Within PBEsol on HSE06 geometries, a N-on-Al antisite defect in wurtzite aluminum nitride (charge +1, spin 1/2, about Cs symmetry, nucleus: Al with 4 N at 1.85 to 1.98 Å, 2.8 Å from the atom with the most spin, mean of 2 alike) is found to have a ²⁷Al nuclear quadrupole coupling constant (NQCC) of 8.13 MHz and a Voronoi spin population of the atom of 0.019 electrons.